Ag2SiAs2 (I-42d, No. 122) was studied in r2SCAN, where its volume per atom equals 20.6 Å^3/atom.
CoAl4 (Cmmm) was studied in r2SCAN, from the Fermi surface, where its average unscreened plasma frequency equals 4.68 eV.
ordered Mg0.125Cd0.875Te2 (R-3, No. 148) (temperature: 300) was studied in Boltzmann equation in r2SCAN+rVV10, where its mean κ_lat at T = 300 K obtained by solving the phonon Boltzmann equation with r2SCAN force constants equals 0.71 W/m-K, its minimum over directions of the lattice thermal conductivity κl at 300 K from r2SCAN Boltzmann transport equals 0.69 W/m-K, its ratio of largest to smallest principal lattice thermal conductivity at 300 K from the phonon Boltzmann equation at the r²SCAN level equals 1.07, its mean phonon Γ/ω at 300 K (r2SCAN BTE) equals 6.15 % and its fractional contribution of intermode tunnelling to κph at T = 300 K from the phonon Boltzmann equation in r2SCAN equals 29.14 %.
Within r2SCAN, the (001) Gd2Fe3Ni7 surface (P2/m, No. 10) is found to have a surface energy σ of 1.93 J m-2.
Ca2H2O (P-3m1) was studied in r2SCAN, where its average electron effective mass equals 0.85 mₑ.
Measurements on V2O5 (Pmmn) find a bulk modulus of 50 GPa. Within r2SCAN+U, V2O5 (C2/m) is found to have a K0 of 45 GPa.
Within r2SCAN, BeAl4S7 (C2) is found to have a magnetic moment per atom of 0.00 μ_B/atom.
Tb3O4F (C2/m, No. 12) was studied in r2SCAN, where its ΔEf equals -3.97 eV atom⁻¹.